{"compound": "Mo2Co2IrSi4", "space_group": "Cm", "method": "DFT (LDA)", "remark": "doubtful: it includes the strain energy of another functional's geometry", "energy relative to the composition-weighted average of Mo₂Co₃Si₄ and Mo₂Ir₃Si₄ in their Imm2 forms [meV atom⁻¹]": 26.38}